[HSE06 hybrid DFT] Y6MnAs2 (yttrium manganese arsenide) (No. 189), (10-10) facet, t_film = 6.7 Å (remark: doubtful: it includes the strain energy of another functional's geometry): surface energy = 0.84 J/m²
[HSE06 hybrid DFT] InSnSb (indium tin antimonide) (No. 156), (11-20) facet, t_film = 8.6 Å (remark: doubtful: it includes the strain energy of another functional's geometry): surface energy = 0.36 J/m²
[MACE-MPA-0 (machine-learned potential)] IrBiO4 (iridium bismuth oxide) (No. 14), (001) facet, t_film = 3.7 Å: surface energy = 0.61 J/m²
[SevenNet-l3i5 (machine-learned potential)] K2CaSn2S4 (potassium calcium tin sulfide) (No. 12), (010) facet, t_film = 6.0 Å: surface energy = 0.31 J/m²
[vdW-DF-cx] KNa2Sb (Fm-3m), (110) surface, 5.4 Å film (remark: doubtful: it includes the strain energy of another functional's geometry): surface energy = 0.43 J/m²
[HSE06 hybrid DFT] YRhPdZn (F-43m), (110) surface, 4.5 Å film (remark: doubtful: it includes the strain energy of another functional's geometry): surface energy = 1.04 J/m²
[HISS] (110)-oriented intermetallic Mo3Cr4 surface (No. 139), t_film = 8.4 Å (remark: doubtful: it includes the strain energy of another functional's geometry): surface energy = 3.58 J/m²
[MACE-MPA-0 (machine-learned potential)] (110)-oriented intermetallic Co4ZnAl5 surface (No. 123), t_film = 8.0 Å: surface energy = 1.71 J/m²
[r2SCAN meta-GGA] Ta5W4Al (P4/mmm), (110) surface, 6.9 Å film: surface energy = 2.92 J/m²
[OFR2] CoCu4Al5 (C2/m), (010) surface, 8.0 Å film (remark: doubtful: it includes the strain energy of another functional's geometry): surface energy = 1.58 J/m²
[HSE06 hybrid DFT] (100)-oriented intermetallic Ti8In surface (No. 139), t_film = 13.3 Å (remark: doubtful: it includes the strain energy of another functional's geometry): surface energy = 2.34 J/m²
[DFT (PBEsol)] (010)-oriented Y6AsSe5 surface (No. 12), t_film = 6.0 Å: surface energy = 0.96 J/m²
[MS-PBEl] Y2GaTe (yttrium gallium telluride) (No. 63), (001) facet, t_film = 10.3 Å (remark: doubtful: it includes the strain energy of another functional's geometry): surface energy = 1.01 J/m²
[r2SCAN meta-GGA] (010)-oriented RbCsHOCl surface (No. 8), t_film = 12.9 Å: surface energy = 0.36 J/m²
[DFT-LDA] Ca2Zn3Al (P63/mmc), (10-10) surface, 9.6 Å film (remark: doubtful: it includes the strain energy of another functional's geometry): surface energy = 1.26 J/m²
[r2SCAN+SOC] (10-11)-oriented intermetallic Pt2Ag3 surface (No. 166), t_film = 4.8 Å (remark: doubtful: it includes the strain energy of another functional's geometry): surface energy = 1.48 J/m²
[DFT (PBEsol)] MnCoAlB2 (manganese cobalt aluminum boride) (No. 38), (010) facet, t_film = 5.8 Å: surface energy = 3.30 J/m²
[r2SCAN meta-GGA] Sr3MgIn2 (P4/mmm), (110) surface, 5.7 Å film: surface energy = 0.55 J/m²
[r2SCAN meta-GGA] MgHgZn2S4 (magnesium mercury zinc sulfide) (No. 160), (11-20) facet, t_film = 3.9 Å: surface energy = 0.36 J/m²
[HSEsol] YTlSeTe (P-6m2), (11-20) surface, 8.4 Å film (remark: doubtful: it includes the strain energy of another functional's geometry): surface energy = 0.52 J/m²
[HSE06 hybrid DFT] InAu7Ge2 (indium gold germanide) (No. 139), (100) facet, t_film = 4.3 Å (remark: doubtful: it includes the strain energy of another functional's geometry): surface energy = 0.58 J/m²
[r2SCAN meta-GGA] (0001)-oriented intermetallic WCuAl surface (No. 151), t_film = 10.6 Å: surface energy = 1.78 J/m²
[EAM (force field)] (110)-oriented intermetallic ZrTiCoPd surface (No. 99), t_film = 6.3 Å: surface energy = 1.69 J/m²
[HSE06 hybrid DFT] Sc6IrSb2 (scandium iridium antimonide) (No. 189), (10-10) facet, t_film = 19.8 Å (remark: doubtful: it includes the strain energy of another functional's geometry): surface energy = 0.94 J/m²